Computed values

| crystal | space group | case | theory | calculated bandgap [eV] | measured |
|---|---|---|---|---|---|
| CaWO4 | I41/a | +0.75% biaxial strain in the (001) plane | RS-DDH | 6.7 | - |
| ZnVCaF6 | P312 | +2.4% biaxial strain in the (0001) plane | CAM-B3LYP | 6.2 | - |
| chalcopyrite CdSiAs2 | I-42d | +2% biaxial strain in the (100) plane | PBEsol+D3(BJ) | 0.4 | unstrained CdSiAs2 (chalcopyrite, I-42d): band gap = 1.55 eV (at Γ) |
| BeZn2O3 | Cmc21 | - | sX-LDA | 4.1 | - |
| PdAg7 | Fm-3m | - | optB86b-vdW | 0.0 | - |
| Lu3LaTe4F4 | Imm2 | - | vdW-DF-cx | 1.0 | - |
| Al2Se5 | I4/m | -1% biaxial strain in the (001) plane | HISS | 2.7 | - |
| BiAu2K3CsSb | Pm | - | MGGAC | 1.3 | - |
| Ga3In4P7 | R3m | on the lattice of In4Ga3As7 | HISS | 1.2 | - |
| PtSe | R3m | +3% biaxial strain in the (0001) plane, other dimensions held | MS-B86bl | 0.0 | - |
| Al5Mo3 | Cmmm | - | DFT-HSE06 | 0.0 | - |
| SnTiS4 | Cm | - | HSE06+D3(BJ) | 1.1 | - |